Computed values

Formula; System; Theory; Remark; Result
clean Si(001)-(2×1) with one subsurface Ge atom just below the reaction site; reaction PH3(g) → PH2* + H* (dissociative adsorption) at the two atoms of one dimer (bare Si and bare Si), surface supercell of 2.36 nm²; transition-state theory on rev-vdW-DF2//r2SCAN+rVV10; r2SCAN+rVV10 missed its lab check on barriers; "log10 r (r in s⁻¹ per free site), from the gas phase at 1 Torr and 600 °C 4.7; log10 r (r in s⁻¹ per free site), from the gas phase at 1 Torr and 800 °C 4.3; log10 r (r in s⁻¹ per free site), from the gas phase at 1 Torr and 1000 °C 4.1; log10 of the surface reaction rate constant in s⁻¹, starting from the adsorbed state, at 400 °C 7.9; log10 of the surface reaction rate constant in s⁻¹, starting from the adsorbed state, at 600 °C 9.0; log10 of the surface reaction rate constant in s⁻¹, starting from the adsorbed state, at 800 °C 9.7"
Ge(100)-2×1 with the dangling bond of every dimer atom saturated by one H; etch step (*Ge)2(*GeH)GeF + HF(g) → (*Ge)2GeF2 + *GeH2 (HF breaking the Ge-Ge dimer bond), in-plane cell area of 1.28 nm²; transition-state theory on RPBE//r2SCAN+rVV10; r2SCAN+rVV10 missed its lab check on barriers; "log₁₀ of the barrier-crossing rate (s⁻¹ per free site) from the gas phase at 25 °C and 1 Torr -16.1; log₁₀ of the barrier-crossing rate (s⁻¹ per free site) from the gas phase at 250 °C and 1 Torr -7.7; log₁₀ of the barrier-crossing rate (s⁻¹ per free site) from the gas phase at 600 °C and 1 Torr -3.1; log10 k (k in s⁻¹, reaction from the adsorbed state, 25 °C) -9.1"
F-terminated m-HfO2(-111) (18.3 F nm⁻²); "ligand transfer F* + SiCl4 → Cl* + SiFCl3, which hands Cl to a top Hf atom (originally bonded to 5 F and 3 O; already with 2 Cl in place of as many F; already 2.8 Å from its original site), cell area 1.31 nm²"; transition-state theory on ωB97M-V//r2SCAN+rVV10; "r2SCAN+rVV10 missed its lab check on barriers; a higher saddle may lie on the way; the barrier may be largely the molecule's release from another site; the starting surface has a lower form; the surface is metastable, as it has a lower form"; "log10 r (r in s⁻¹ per free site) from the gas phase at 1 Torr, 150 °C -5.6; log10 r (r in s⁻¹ per free site) from the gas phase at 1 Torr, 250 °C -4.4; log10 r (r in s⁻¹ per free site) from the gas phase at 1 Torr, 350 °C -3.6; log10 of the surface reaction rate constant in s⁻¹ at 150 °C, from the adsorbed state -2.2; log10 of the surface reaction rate constant in s⁻¹ at 250 °C, from the adsorbed state 0.5; log10 of the surface reaction rate constant in s⁻¹ at 350 °C, from the adsorbed state 2.3"
4H-SiC(11-20) covered with H; reaction SiHCl(g) + H* → SiH2Cl* (insertion in a surface bond) at a surface Si atom, surface supercell of 1.07 nm²; transition-state theory on RPBE//r2SCAN+rVV10; not checked against measurements; "log10 r (r in s⁻¹ per free site), from the gas phase at 1 Torr and 1100 °C 0.4; log10 r (r in s⁻¹ per free site), from the gas phase at 1 Torr and 1350 °C 0.7; log10 r (r in s⁻¹ per free site), from the gas phase at 1 Torr and 1600 °C 0.9"